Calculated properties

| compound | symmetry | case | theory | remark | result |
|---|---|---|---|---|---|
| ZnPdLa | P31m, #157 | Hf-for-La substitution (HfLa), 1-in-9 replacement | r²SCAN+SOC | doubtful: it includes the strain energy of another functional's geometry | substitutional energy 0.98 eV |
| Ti2Rh6B | Fm-3m | (111) surface, 9.0 Å film | PET-OMat-S (machine-learned potential) | - | γ$_{surf}$ 2.06 J/m^2 |
| Hf2WIrO8 | Cmm2, no. 35 | neutral vacant Hf site (VHf) (site 2 of 2), 24-atom cell, μi = μi(pure element) | PET-MAD-S 1.6 (machine-learned potential) | - | formation enthalpy 7.91 eV |
| IrSrO$_{3}$ | P6$_{3}$mc, #186 | - | PBEsol | - | formation energy per atom -1.64 eV/atom |
| (1 0 0) GaAu$_{2}$MgBa surface | I$\bar{4}$m2, #119 | film 6.6 angstroms in thickness | vdW-DF-C09 | doubtful: it includes the strain energy of another functional's geometry | γ$_{surf}$ 1.09 J/m^2 |
| zinc-blende BP | F-43m | Cu substituting for B, 1 in 27 | PBEsol | doubtful | total spin moment m$_{s}$ of the cell 0.222 μ_B; largest atomic spin magnetic moment 0.031 μ_B |
| (1 0 0) In$_{3}$B$_{2}$PAs$_{4}$ surface | Imm2, #44 | film 7.6 angstroms in thickness | HISS | doubtful: it includes the strain energy of another functional's geometry | γ$_{surf}$ 0.47 J/m^2 |
| Ir2S3 | Pbcn | Pb substituting for Ir, 1 in 16 | r²SCAN | - | substitutional energy 2.41 eV |
| HgCd$_{3}$Se$_{2}$Te$_{2}$ | Cm, #8 | Sb-for-Te substitution (SbTe) (next to 2 Cd and 2 Hg), 1-in-8 replacement | r²SCAN | - | lattice constant a 16.69 Å; unit-cell edge length b 4.431 Å; lattice parameter c 7.804 Å; average of the 4 shortest interatomic distances from the doping site 2.749 Å; change in cell volume per atom -0.339 % |
| BiPdMg$_{4}$ | C2/c, #15 | - | PBEsol | - | DOS near E$_{F}$ (about ±0.4 eV) 0.355 states/eV per atom |
| (1 0 0) NbTlNa$_{2}$O$_{4}$ surface | I$\bar{4}$2m, #121 | film 8.8 angstroms in thickness | HSE06 | - | computed E$_{g}$ 3.55 eV |
| TaTiC | R3m, #160 | - | HSE06 | - | DOS near E$_{F}$ (about ±0.4 eV) 0.440 states/eV per atom |